Simulation summary

| compound | system | theory | remark | lattice thermal conductivity perpendicular to the c axis at 300 K [W/mK] | κ_ph(300 K) along c [W/mK] |
|---|---|---|---|---|---|
| 4H-SiC | La_Si, 4H polytype, quasi-cubic (k) Si site, charge -1, no free-carrier scattering, 1e20 defects/cm³ | r2SCAN + T-matrix and Boltzmann transport | this method missed its lab check on dopants that give free carriers; the defect's scattering is probably a little low | 134 | 118 |